First-principles data

Task: estimate the DFT (r2SCAN) result for Ra$_3$BaTe$_4$ in Pm$\bar{3}$m, no. 221.
Answer: polycrystalline transverse sound velocity 1.684 km/s and Debye characteristic temperature from elastic data 154.4 K

Task: estimate the PET-OMAD-S (machine-learned potential) result for Tl$_3$AsSe$_2$S in Cm, no. 8.
Answer: polycrystalline transverse sound velocity 0.918 km/s and Debye characteristic temperature from elastic data 102.7 K

Q: What does DFT (r2SCAN) give for K4CuAgSbBi in Cm?
A: The polycrystalline transverse sound velocity is 1.500 km/s and the Debye characteristic temperature from elastic data is 153.7 K.

Q: What does N12 give for MgZnHg4Se6 in Cm?
A: The polycrystalline transverse sound velocity is 1.565 km/s and the Debye characteristic temperature from elastic data is 173.3 K.